With r²SCAN+rVV10, we obtain for a Cl atom (bonded to Zn of the surface; accepting 2 H bonds from O) of reacted MoO2Cl2 (split into ClHMoO3 (with OH from the slab, with no bond to the surface) and Cl (on Zn)) on hydroxylated w-ZnO(10-10), 3.0 OH_t + 3.0 OH_b + 3.0 H2O per nm² (coverage 0.75 per nm²) (remark: other products may be lower) a bond length Cl-Zn (to the surface) of 2.25 Å, a shortest hydrogen-bond length from H to its acceptor (accepted from O) of 2.31 Å and a height above the adsorbate-free surface's top heavy atom of 0.5 Å. Calculations on a Ti atom occupying a Mg lattice site adjacent to H at an interstitial site (Ti_Mg–H_i) in periclase (magnesium monoxide) (charge -1, C3v symmetry) with HSE06 at r²SCAN's lattice yield a bond length H-Ti (at the defect) of 1.689 Å. With r²SCAN on HSE06 geometries, we obtain for a substitutional Bi dopant (Bi_Si) in diamond cubic elemental silicon [Fd-3m, No. 227] (charge 0, spin 1/2, about Td symmetry, nucleus: Si with 4 Si at 2.36 Å, 4.48 Å from the atom with the most spin, mean of 6 alike) (remark: the cell is far too small for this state; the isotropic part lacks core polarization) an isotropic ²⁹Si hyperfine coupling a of -24.4 MHz and an axial ²⁹Si hyperfine coupling b (A∥ = a + 2b) of 0.12 MHz. Calculations on a single F adatom on uncoated ZrN(100) with r²SCAN+rVV10 (remark: the program warned about an electronic state) yield a distance to the nearest Zr atom (at the easiest hop's saddle) of 2.28 Å, a height above the clean surface's outermost atom (at the easiest hop's saddle) of 1.69 Å, a Bader charge (at the easiest hop's saddle) of -0.81 e and a magnitude of its Hirshfeld spin moment (at the easiest hop's saddle) of 0.00 μB. Calculations on a V_O + H + F complex near the a-HfO2/a-SiO2 interface (1.2 Å into the amorphous HfO2 from interface 1) with HISS (remark: one site in one model; a nearby site is lower; a lower state of another sort isn't counted; a lower structure may be missing; not checked against measurements) yield a binding energy (positive if bound) relative to a free H atom and a free F atom (charge +2 before and after) of 8.20 eV, a binding energy (positive if bound) relative to a free H atom and a free F atom (Fermi level at the VBM of amorphous HfO2) of 8.20 eV and a binding energy (positive if bound) relative to a free H atom and a free F atom (Fermi level at mid-gap of amorphous HfO2) of 8.20 eV. Calculations on an extra B atom in amorphous Ru50Ta50 (in one cell, at the most stable site, with nearby atoms Ru 2.09, Ru 2.12, Ru 2.13, Ta 2.36, Ru 2.44, Ta 2.47, Ta 2.54, Ta 2.81 Å away, without zero-point energy) with RPBE on rescaled r²SCAN geometries (remark: not checked against measurements; a learned potential made the glass) yield a solution energy at the most stable site (per atom, from α-rhombohedral B) of -1.15 eV. With r²SCAN ΔSCF on r²SCAN+rVV10 geometries, we obtain for an In atom (in CH3In; bonded to C, and to 4 Cu of the surface) of reacted InMe3 (split into CH3In (on Cu) and 2 × CH3 (on Cu)) on uncovered (100) face of copper (coverage 0.99 per nm²) (remark: not checked against measurements; other products may be lower) a core-level In 3d5/2 binding-energy shift (relative to In bonded to 3 C in gaseous InMe3, after adding the adsorbate-free surface's work function) of -1.77 eV, an initial-state part of the In 3d5/2 shift (relative to In bonded to 3 C in gaseous InMe3, after adding the adsorbate-free surface's work function) of 1.44 eV and a final-state (screening) part of the In 3d5/2 shift (relative to In bonded to 3 C in gaseous InMe3, after adding the adsorbate-free surface's work function) of -3.21 eV. With PBEsol ΔSCF on r²SCAN+rVV10 geometries, we obtain for an N atom (in NH2; bonded to 2 H, and to 2 Ga of the surface) of the adsorbed product of the step NH3 → NH2* + H* (NH3 dissociates at a bond to H) on clean GaN(10-10) (coverage 1.01 per nm²) (remark: its lab check passed, but had no case like this; the product may have lower forms) a core-level N 1s binding energy (from the vacuum level of the adsorbate-free surface, calibrated to one measured line) of 403.70 eV and a core-level N 1s binding-energy shift (relative to the substrate's own line) of 1.62 eV. With GGA-PBEsol, we obtain for atomic site-swapping disorder in ruthenium monoaluminide (RuAl) [Pm-3m, No. 221] (long-range order parameter 0.75, where 1 is ordered and 0 random, begun with parallel moments) a density of 7.91 g/cm³ and a volume change from the perfect crystal with as many sites (uncertain by 0.5 points or more) of 1.9 %. With r²SCAN ΔSCF on r²SCAN+rVV10 geometries, we obtain for an F atom (in F4Mo; bonded to Mo, and to Si of the surface) of reacted MoF6 (split into F3Mo (on N) and 3 × F (on Si)) on bare β-Si3N4(0001) (coverage 0.67 per nm²) (remark: its lab check passed, but had no case like this; the surface is metastable, as it has a lower form; other products may be lower) a core-level F 1s binding energy (from the vacuum level of the adsorbate-free surface, calibrated to one measured line) of 692.65 eV. With r²SCAN+rVV10//rev-vdW-DF2, we obtain for the reaction Co(tmeda)(C2H4)* → Co(tmeda)* + C2H4* on Co(0001) (tmeda: tetramethylethylenediamine) (remark: this method puts whole depositions too far uphill; its magnetic state may differ from rev-vdW-DF2's) a reaction energy (each species adsorbed separately) of -0.63 eV. Calculations on an F atom (bonded to Xe, and to Hf of the surface) of intact adsorbed XeF2 on fluorinated monoclinic HfO2(-111), with 18.3 F per nm² (coverage 0.76 per nm²) with r²SCAN ΔSCF on r²SCAN+rVV10 geometries (remark: its lab check passed, but had no case like this; the surface is metastable, as it has a lower form; a bond of the surface opens) yield a core-level F 1s binding energy (from the vacuum level of the adsorbate-free surface, calibrated to one measured line) of 692.26 eV. Calculations on an O atom (bonded to 1 Ga and 3 Zn at 1.87 to 2.06 Å) in amorphous Ga-Zn oxide (Ga:Zn = 1:5) (defect-free, quenched sample 5) with r²SCAN (remark: such values missed their lab check; a learned potential made the glass) yield a quadrupole coupling C_Q of ¹⁷O of 3.41 MHz and a field-gradient asymmetry η of 0.65. Calculations on an N atom (bonded to 1 N at 1.40 Å and 3 Ti at 2.01 to 2.07 Å; 2.6 Å from the defect's centre; in the electrode's outer plane) at interstitial O (0.3 Å into the electrode from the electrode's outer plane) in a stack of monoclinic HfO2(010) slab contacted on both sides by TiN(001), with a surplus of 7.5 O atoms nm⁻² with r²SCAN ΔSCF (remark: atoms' shifts narrowly missed their lab check; one small model of the interface; includes a wider rearrangement of the stack; atoms move off their sites) yield a core-level N 1s binding-energy shift (relative to the same atom without the defect) of 1.50 eV. Calculations on v_Ta-mediated Zr_Ta diffusion in θ-tantalum(III) nitride [P-6m2, No. 187] (path: the lowest for long-range travel) with r²SCAN (remark: not checked against measurements) yield a migration barrier of 4.12 eV. Calculations on a Zn atom (bonded to 4 O; to 5 O without the defect; 2.33 Å from the defect) at an O vacancy with one H 3.7 Å away (charge -1; as H on metal; the missing O was bonded to 1 In, 1 Ga and 2 Zn; the metals nearest to the vacant site are Zn at 1.6 Å, In at 2.0 Å, In at 2.2 Å, Zn at 2.3 Å and Ga at 3.0 Å) in amorphous In-Ga-Zn oxide (In:Ga:Zn = 4:2:3) with HSE06 on r²SCAN geometries (remark: such values missed their lab check; a learned potential made the glass; it may ionize in a larger cell; metals trap two of the electrons, and in HSE06 such forms are almost never as stable as charge +1) yield a quadrupole coupling C_Q of ⁶⁷Zn of 16.1 MHz. With LAK on r²SCAN geometries, we obtain for a Ga atom (neighbours O at 1.84, 1.88 and 1.94 Å; H at 1.60 Å; nearest metal Ga at 2.86 Å; 1.6 Å from the defect) at an O vacancy holding two H (charge 0; as two H on metals; the missing O was bonded to 2 Ga and 1 Zn; nearest metals Ga at 2.0 Å, Zn at 2.0 Å, Ga at 2.3 Å, Ga at 3.2 Å and Ga at 3.2 Å) in amorphous Ga-Zn oxide (Ga:Zn = 2:1) (remark: such values missed their lab check; a learned potential made the glass) a quadrupole coupling C_Q of ⁷¹Ga of -16.8 MHz and a field-gradient asymmetry η of 0.55. With harmonic transition-state theory on r²SCAN+rVV10//rev-vdW-DF2, we obtain for the reaction Ru(cymene)(chd)* → Ru(cyclo[CH2CHCHCHCHCH])(cymene)* + H* on Ru(10-15) precovered with 5.9 O per nm² (1.69 nm² cell, chd: 1,3-cyclohexadiene, cymene: p-cymene) (remark: the same calculation in rev-vdW-DF2 missed its lab check on clean surfaces' barriers; the barrier may be far too high, as the path may not begin at the reactant's lowest pose; the layer rearranges into a higher form than its reference, and a lower one may exist; the search may have missed a lower arrangement of the layer; may be too fast, as any rise to the separated fragments isn't counted) a log10 of the reaction probability per collision from the gas (300 °C, if the layer doesn't block it) of 0.0. Calculations on a gain peak (mostly the O-C stretch of CH3 bonded to O; the higher in wavenumber of 2 such) in the infrared difference spectrum (after less before, reacting groups only, field normal to the surface, 20 cm-1 line width) of the step O-H* + Si(nPr)(OMe)3 → O-Si(OMe)3* + C3H8 on a-SiO2 (4.1 OH/nm²) (1.5 nm² cell) with r²SCAN+rVV10 (remark: not checked against measurements; one small patch, and a learned potential made the glass; the product may have lower forms) yield an infrared intensity gained (per cell, as that of one line of the same height) of 80 km/mol. Calculations on the reaction SiH2Cl2* → SiH2Cl* + Cl* on Si-terminated CoSi2(111) precovered with 2.7 Me-amd per nm² (1.49 nm² cell, Me-amd: N,N'-dimethylacetamidinate) with RPBE//rev-vdW-DF2 (remark: the layer has a lower arrangement that the search missed; the barrier may be too low, as DFT didn't follow the whole path; the reactant is unbound in this method, so this means little) yield an activation barrier from the adsorbed reactant of 0.45 eV. Calculations on inward migration of atomic oxygen at the (111) surface of platinum (the most weakly bound atom of an adsorbed layer of 14.8 O atoms/nm² (7 per cell), with the others left on the surface, from its most stable site up to 2.15 Å deep to that 2.15 to 4.3 Å deep) with rev-vdW-DF2 + harmonic transition-state theory (remark: not checked against measurements; a host atom moved far off its site; metastable, as a structure with a displaced host atom lies lower; the saddle leads to a state with a displaced host atom) yield a log10 of the rate constant in s⁻¹ (200 °C) of -5.3, a log10 of the rate constant in s⁻¹ (300 °C) of -2.1 and a log10 of the rate constant in s⁻¹ (400 °C) of 0.2. With HSE06, we obtain for O interstitial close to the Si(110)/SiO2 interface (1.2 Å into the Si from interface 2, bonded to 2 Si at charge 0, bonded to 2 Si at charge -2) (remark: one site in one model; one charge is only metastable; its rebonding leaves an atom further out short of a bond; a charge may be bound only by the small cell; this method missed its lab check; includes rebonding) a vertical level above valence band of Si (charge -1 to 0) of 0.42 eV, a relaxation energy after the vertical transition (charge -1 to 0) of 3.37 eV and a mass-weighted displacement ΔQ between the charge states (0/-1) of 11.5 amu^½ Å. Calculations on an unsupported 0.64-nm-thick nanosheet with (111) faces, made of tantalum(IV) carbide (TaC) [Fm-3m, No. 225] (5 atomic layers, both faces Ta-terminated) with PBEsol on rescaled r²SCAN geometries (remark: this method missed its lab check on elements' work functions) yield a work function of 4.95 eV. Calculations on a Ga atom (bonded to 4 O; 3.34 Å from the defect) at interstitial H (charge +1; as a hydroxyl; nearest metals Ga at 2.5 Å, Ga at 2.6 Å, Ga at 2.6 Å, Zn at 2.7 Å and In at 2.8 Å) in amorphous mixed oxide of indium, gallium and zinc in the atomic proportions 2:3:1 with r²SCAN (remark: such values missed their lab check; a learned potential made the glass; the sign means little, as η is near 1) yield a quadrupole coupling C_Q of ⁷¹Ga of -14.4 MHz and a field-gradient asymmetry η of 0.92.